DFT results

| compound | symmetry | case | theory | remark | maximum zone-center phonon frequency (no LO-TO splitting) [cm^-1] |
|---|---|---|---|---|---|
| MgYPt2Si2 | P-3m1 | - | PET-OMat-S (machine-learned potential) | without LO-TO splitting | 331 |
| CdLa3O | Pm-3m | - | PET-MAD-S 1.6 (machine-learned potential) | without LO-TO splitting | 319 |
| YSeO3F | P2_1/m | +1.5% uniaxial strain along [100] | DFT (r2SCAN) | without LO-TO splitting | 866 |
| La4Mg3Ga | R-3m | - | PET-OMAD-S (machine-learned potential) | without LO-TO splitting | 200 |
| PbGe3 | R3m | on the lattice of SnGe3 | DFT (PBEsol) | without LO-TO splitting | 274 |
| ZrTiMo2N4 | Pmmm | - | DFT (PBEsol) | without LO-TO splitting | 578 |
| BaGa3Mg | I4mm | - | PET-OMAD-S (machine-learned potential) | without LO-TO splitting | 250 |
| Hf2MoAu | P4/mmm | - | hybrid DFT (HSE06) | without LO-TO splitting | 206 |
| LuScGe2O7 | C2 | - | SevenNet-0+D3(BJ) (machine-learned potential) | without LO-TO splitting | 901 |
| Mo3N2 | R-3m | - | SevenNet-0 (machine-learned potential) | without LO-TO splitting | 582 |
| Nb2VC3 | P-3m1 | - | hybrid DFT (HSE06) | without LO-TO splitting | 660 |
| Sr6Bi3IBr2 | C2/m | +1.5% biaxial strain in the (001) plane | hybrid DFT (HSE06) | without LO-TO splitting | 130 |
| ZrIrZnIn | F-43m | +2% uniaxial strain along [110], other dimensions held | DFT (PBEsol) | without LO-TO splitting | 190 |
| Cu2CdSiSSe3 | Cm | - | hybrid DFT (HSE06) | without LO-TO splitting | 478 |
| Ti3Mn | Immm | at 3 GPa | hybrid DFT (HSE06) | without LO-TO splitting | 308 |
| ordered Cd0.5Hg0.5Se | P3m1 | - | DFT (PBEsol) | without LO-TO splitting | 185 |
| Ba2ZnSeO6 | Fm-3m | +1.2% biaxial strain in the (001) plane | PET-MAD-S 1.6+D3(BJ) (machine-learned potential) | without LO-TO splitting | 622 |
| CaZrP2O8 | C2/m | on the lattice of SrZrP2O8 | DFT (PBEsol) | without LO-TO splitting | 1164 |
| Al4Sn | I4/m | - | MACE-MPA-0 (machine-learned potential) | without LO-TO splitting | 230 |
| PbSe2 | Pa-3 | - | hybrid DFT (HSE06) | without LO-TO splitting | 282 |
| Ag3As11 | Cm | +2% biaxial strain in the (001) plane | DFT (r2SCAN) | without LO-TO splitting | 266 |
| LiZn2GaS4 | I-42m | - | hybrid DFT (HSE06) | without LO-TO splitting | 386 |
| ordered Mg0.5Hg0.5S | I4_1/amd | - | PET-OMAD-S (machine-learned potential) | without LO-TO splitting | 276 |
| Ni5Cd | P4/mmm | - | DFT (r2SCAN) | without LO-TO splitting | 281 |